Compound	Symmetry	Functional	Average volume per atom [Å³ per atom]
TiNbNi2Zn2	P-3m1, #164	r2SCAN	13